First-principles data

| Crystal | Space group | System | lab value | Theory | Theoretical band gap E<sub>g</sub> [eV] |
|---|---|---|---|---|---|
| BaHOBr(010) slab | Pnma, no. 62 | 4.3 Å thick layer | - | PBEsol+D3 | 4.3 |
| Ni<sub>3</sub>Ge<sub>4</sub>(001) slab | C2/m, no. 12 | 14.0 Å thick layer | - | HSE06 | 0.0 |
| Ti<sub>3</sub>Ni<sub>4</sub>Si<sub>4</sub> | Immm, no. 71 | - | - | BEEF-vdW | 0.0 |
| BaZnOS (barium zinc oxysulfide) | Pca2<sub>1</sub>, no. 29 | (100)-oriented surface, 9.4 Å thick layer | bulk BaZnOS (orthorhombic): band gap = 3.9 eV | PBEsol | 2.0 |